Formula, System, Method, Remark, Isotropic ¹¹⁵In hyperfine coupling [MHz], Principal ¹¹⁵In hyperfine value (smallest in size) [MHz], Principal ¹¹⁵In hyperfine value (middle in size) [MHz], Principal ¹¹⁵In hyperfine value (largest in size) [MHz]
amorphous InGaZnO4 of low density (4.75 g/cm³), "In atom (neighbours O at 2.10, 2.11, 2.15, 2.19 and 2.22 Å; nearest metal Ga at 3.01 Å; 7.28 Å from the defect) at an O vacancy holding one H (charge 0; as H on metal; the missing O was bonded to 1 Ga and 3 Zn; nearest metals Ga at 1.6 Å, Zn at 1.8 Å, Zn at 2.2 Å, Zn at 3.7 Å and Zn at 3.8 Å)", HSE06 on r²SCAN geometries, not checked against measurements; a learned potential made the glass; this method's Ga and In couplings were 30 to 70% too small in two measured radicals; the isotropic part lacks core polarization; this form is never the stable one in HSE06, 89.0, 87.0, 87.0, 94.0